First-principles data

gas-phase dissociation Te(NH2)(NHtBu) → Te(NHtBu) + NH2; PBE0-D3(BJ)//ωB97X-D3(BJ) (remark: not checked against measurements); bond dissociation energy at 0 K: 2.18 eV
α-cristobalite SiO2(101) surface with 4.9 single silanol groups/nm², reaction O-AlEt2* + N2H4 → O-AlEt(NHNH2)* + C2H6 (co-reactant's ligand exchange; following O-H* + AlEt3 → O-AlEt2* + C2H6; the grafted Al is bonded to one O and one OH of the surface), cell area 1.63 nm²; transition-state theory on r2SCAN+rVV10 (remark: this method missed its lab check on barriers); log10 of the rate constant of crossing the barrier in s⁻¹ (from the adsorbed state, 100 °C): 3.9; log10 of the rate constant of crossing the barrier in s⁻¹ (from the adsorbed state, 200 °C): 5.7; log10 of the rate constant of crossing the barrier in s⁻¹ (from the adsorbed state, 300 °C): 6.9; log10 of the rate constant of crossing the barrier in s⁻¹ (from the adsorbed state, 400 °C): 7.7
non-crystalline InGaZnO4, Zn atom (bonded to 5 O; 3.89 Å from the defect) at interstitial H (charge +1; as a hydroxyl; nearest metals Ga at 2.6 Å, In at 2.7 Å, In at 2.7 Å, Ga at 3.0 Å and Zn at 3.4 Å); r²SCAN (remark: not checked against measurements; a learned potential made the glass; includes a lasting rearrangement of the glass; without the cell's charged background, about 0.2 eV higher per unit of positive charge; with the core hole its sign may differ); initial-state Zn 1s binding-energy shift (relative to its element's mean in the defect-free film): -0.19 eV; initial-state Zn 1s binding-energy shift (relative to the same atom without the defect): 0.00 eV
(CH3)2NNH2 adsorbed on Ru(0001) precovered with 2.9 tmm per nm², 1.02 nm² cell, tmm: trimethylenemethane; RPBE//rev-vdW-DF2 (remark: the same calculation in rev-vdW-DF2 missed its lab check on clean surfaces); adsorption energy (negative if bound): 1.29 eV; change in adsorption energy from the clean surface (positive if weaker): 1.78 eV
Ir in Fm-3m, In impurity on the (111) surface, In_ad bound to the close-packed B-step with a triangular microfacet, one adatom per 8.1 Å step length, non-reconstructed (332) vicinal slab, 12.5 Å terraces; PBEsol (remark: converged only to about 0.04 eV); change in the work function from the clean surface's: -0.21 eV
interstitial O near the orthorhombic Hf0.5Zr0.5O2(100)/amorphous SiO2 interface, in a-SiO2, 0.5 Å from interface 2, nearest neighbours 1 O + 1 Zr (q = 0) and 1 Hf + 1 Si + 1 Zr (q = -2); HISS (remark: one site in one model; the defect moves or rebonds away from this site; the same calculation in HSE06 missed its lab check); effective correlation energy U (charge -1): 0.08 eV
3C-SiC, defect pair of a C-on-Si antisite defect and substitutional N on the C site, 3C polytype, charge 0, spin 1/2, about C3v symmetry, nucleus: N with 3 Si at 1.77 Å, part of the defect, 2.72 Å from the atom with the most spin; r2SCAN on HSE06 geometries; quadrupole coupling eQVzz/h of ¹⁴N: -2.46 MHz; net spin on the atom (in its Voronoi cell): 0.015 electrons
HfZrO4 in Pc, defect pair of substitutional Mg on the Hf site and a H interstitial defect, M_tot = 0 μ_B at q = +1, M_tot = 1 μ_B at q = 0; HSE06 (remark: one charge is never the lowest (negative U)); transition level above valence band (+1/0): 1.69 eV; transition level below conduction band (+1/0): 3.93 eV